Q: What does r²SCAN-D4/SMD//B3LYP-D4 give for the Si–Si oxidation reaction between the HO₂⁻ anion and the Si(SiH₃)F₂–SiH₃ molecular cluster model of silicon in water (extra explicit H2O: 4, etchant: 1 mol/L, reaction type: multistep oxidation) (remark: this method missed its lab check; a deeper minimum may come first, from which it would be higher)?
A: The Gibbs energy barrier at 25 °C (largest rise from the reactants or any minimum reached first) is 19.6 kJ/mol and the log10 of the Eyring rate per bond in s⁻¹ (25 °C, 1 mol/L of etchant) is 9.4.